compound & system & functional & longest bond length from Zr to water [Å] \\
\hline
aqueous [Zr(C4H5NO4)(OH)2(H2O)2] & distorted pentagonal bipyramidal, singlet, ligand bound by 1 amine N and 2 carboxyl O; ligand, in any protonation state: L-aspartate & B3LYP-D4/C-PCM with no outer waters & 2.366 \\